Computed values

PBEsol run on cubic Tl6TaNbSe8 (P-43m) finished: effective mass of electrons = 1.70 m_e